wurtzite GaN (P63mc), Ca on Ga's site next to Ca on Ga's site, charge -1, spin 1/2, about Cs symmetry, nucleus: Ca with 5 N at 2.20 to 2.93 Å, part of the defect, 2.29 Å from the atom with the most spin / r2SCAN on HSE06 geometries / quadrupole coupling constant e²qQ/h of ⁴³Ca: -3.95 MHz / spin-up minus spin-down electron count in the atom's Voronoi cell: 0.010 electrons
β-Ga2O3 (C2/m), Ca on Ga's site next to Si on Ga's site, charge +1, spin 1/2, on the Ga site with 4 O at a mean 1.84 Å and the Ga site with 6 O at a mean 2.00 Å, about C1 symmetry, nucleus: Ca with 6 O at 2.18 to 2.32 Å, part of the defect, 2.32 Å from the atom with the most spin / HSE06 / quadrupole coupling constant e²qQ/h of ⁴³Ca: -3.12 MHz / η$_{Q}$: 0.51 / spin-up minus spin-down electron count in the atom's Voronoi cell: -0.002 electrons / local s-channel spin population (PAW-sphere projection): -0.001 electrons / integrated d spin density inside the atomic PAW sphere: -0.001 electrons
bixbyite yttrium sesquioxide, Hf–Ca complex (Hf$_\text{Y}$–Ca$_\text{Y}$), charge +1, spin 1/2, on the Y site with 6 O at a mean 2.28 Å and the Y site with 6 O at a mean 2.28 Å, about C1 symmetry, nucleus: Ca with 6 O at 2.34 to 2.51 Å, part of the defect, 2.51 Å from the atom with the most spin / DD-PBE0 on HSE06 geometries / quadrupole coupling constant e²qQ/h of ⁴³Ca: -5.21 MHz / spin-up minus spin-down electron count in the atom's Voronoi cell: 0.000 electrons
aluminium nitride (AlN), Ca–Ca complex (Ca$_\text{Al}$–Ca$_\text{Al}$), charge -1, spin 1/2, about Cs symmetry, nucleus: Ca with 5 N at 2.17 to 2.81 Å, part of the defect, 2.27 Å from the atom with the most spin / r2SCAN on HSE06 geometries / quadrupole coupling constant e²qQ/h of ⁴³Ca: -3.72 MHz / spin-up minus spin-down electron count in the atom's Voronoi cell: 0.010 electrons
rutile SnO2 (P42/mnm), Ca on Sn's site, charge 0, spin 1, about C2v symmetry, nucleus: Ca with 6 O at 2.17 to 2.38 Å, part of the defect, 2.38 Å from the atom with the most spin / DD-PBE0 on HSE06 geometries / quadrupole coupling constant e²qQ/h of ⁴³Ca: -4.26 MHz / spin-up minus spin-down electron count in the atom's Voronoi cell: -0.007 electrons
alpha-aluminum(III) oxide (R$\bar{3}$c), Ge–Ca complex (Ge$_\text{Al}$–Ca$_\text{Al}$), charge -1, spin 1/2, about C3 symmetry, nucleus: Ca with 6 O at 2.07 to 2.29 Å, part of the defect, 2.88 Å from the atom with the most spin / PBEsol on HSE06 geometries (remark: this charge is never the stable one) / quadrupole coupling constant e²qQ/h of ⁴³Ca: -5.06 MHz / spin-up minus spin-down electron count in the atom's Voronoi cell: -0.001 electrons
monoclinic ZrO2 (P21/c), Ca on Zr's site next to Ti on Zr's site, charge -1, spin 1/2, about C1 symmetry, nucleus: Ca with 7 O at 2.20 to 2.56 Å, part of the defect, 4.54 Å from the atom with the most spin / PBEsol on HSE06 geometries (remark: this charge is never the stable one) / quadrupole coupling constant e²qQ/h of ⁴³Ca: -4.53 MHz / spin-up minus spin-down electron count in the atom's Voronoi cell: 0.007 electrons